Computed values

K₂AuCoO₄ (010) surface (space group Amm2), t_film = 6.6 Å; HSE06; IP 4.89 eV
K₂PbSSe (010) surface (space group P2₁/m), t_film = 8.6 Å; optB88-vdW; IP 3.47 eV
In2Te5 (space group C2/m), sheet, 4 layers; LDA; IP 5.07 eV
ZrSeTe (space group P6₃mc), free-standing 2D crystal, 3-layer slab; HSE06+D3(BJ); IP 5.12 eV
ScVO₃ (11-20) surface (space group R-3), t_film = 5.1 Å; HSE06 (remark: doubtful); IP 4.73 eV
Ga₃AlAs₃Sb (11-20) surface (space group R3m), t_film = 10.2 Å; mBEEF; IP 5.22 eV
YScIn₂N₄ (110) surface (space group P4mm), t_film = 7.0 Å; HSE06; IP 4.25 eV
CsZnInCl₆ (11-20) surface (space group P312), t_film = 12.9 Å; r²SCAN; IP 7.58 eV
half-Heusler VRuSb (110) surface (space group F-43m), t_film = 12.7 Å; LDA; IP 4.58 eV
K₂NiO₂, (110) thin film, thickness ~11 Å, Co replacing the outermost Ni atoms; PBEsol; IP 3.80 eV
ThRhSb (space group F-43m), (110) surface, 9.4 Å film; PBEsol; IP 3.63 eV
BeZnS₂ (110) surface (space group Pmn2₁), t_film = 9.7 Å; PBEsol; IP 5.68 eV
W2SeTe3 (space group Pmc21), sheet, 3 layers; TASK (remark: doubtful); IP 3.84 eV
SrScSb (100) surface (space group P4/nmm), t_film = 4.5 Å; MGGAC; IP 3.06 eV
Cd2Mn3O8 (space group C2/m), (110) surface, 5.0 Å film; r²SCAN (remark: not the ground state); IP 5.73 eV
Ba2MgO3 (space group C2/c), (001) surface, 12.5 Å film; r2SCAN+D3(BJ); IP 4.29 eV
CsAlCl₄ (cesium tetrachloroaluminate) (space group Pnma), (100) slab, t_film = 17.5 Å; LDA; IP 7.00 eV
MgCd₂Hg₂Te₅ (010) surface (space group Imm2), t_film = 9.2 Å; r²SCAN; IP 5.43 eV
AgP₂BiSe₆ (space group R-3), free-standing 2D crystal, 1 layer thick; LDA (remark: doubtful); IP 5.79 eV
orthorhombic LuAP (001) surface, t_film = 5.1 Å; r2SCAN-L; IP 5.69 eV
BaMgO2 (space group P4/nmm), (100) surface, 7.8 Å film; HSE06; IP 4.78 eV
CsTiSeS₂ (100) surface (space group P-1), t_film = 21.5 Å; PBEsol; IP 5.09 eV
Na2UO4 (space group Pbam), (100) surface, 8.5 Å film; r²SCAN; IP 5.99 eV
Hg₃SeTe₂ (010) surface (space group Imm2), t_film = 6.8 Å; PBEsol; IP 5.01 eV